Simulation summary

With r2SCAN+rVV10, we obtain for CsAuIBr2 (I4/mmm) an electron density-of-states effective mass of 1.54 m_0, a minimum directional electron effective mass of 0.16 m_0, a CB to CB+1 separation ΔE at the CBM k-point of 2.74 eV, a hole density-of-states effective mass of 0.89 m_0, a hole effective mass in the lightest direction of 0.16 m_0 and a maximum eigenvalue of the hole effective-mass tensor of 1.38 m_0.
Calculations on corundum-type cobalt(III) oxide with r2SCAN yield an electron density-of-states effective mass of 9.28 m_0, a minimum directional electron effective mass of 2.01 m_0, an electron effective mass in the heaviest direction of 3.22 m_0, a CB to CB+1 separation ΔE at the CBM k-point of 0.29 eV, a hole density-of-states effective mass of 8.05 m_0 and a hole effective mass in the lightest direction of 2.70 m_0.
Calculations on AgAuI2Cl2 (C2/c) with r2SCAN+D4 yield an electron density-of-states effective mass of 1.87 m_0, a closest approach in energy of the next band to the lowest conduction band in the vicinity of the CBM of 0.17 eV, a minimum directional electron effective mass of 0.78 m_0, an electron effective mass in the heaviest direction of 4.55 m_0, a CB to CB+1 separation ΔE at the CBM k-point of 0.43 eV and a hole density-of-states effective mass of 5.63 m_0.
With r2SCAN+D4, we obtain for Hg2BO3 (P-1, no. 2) an electron density-of-states effective mass of 1.21 m_0, a closest approach in energy of the next band to the lowest conduction band in the vicinity of the CBM of 0.45 eV, a minimum directional electron effective mass of 0.31 m_0, an electron effective mass in the heaviest direction of 1.55 m_0, a CB to CB+1 separation ΔE at the CBM k-point of 0.68 eV and a hole density-of-states effective mass of 2.89 m_0.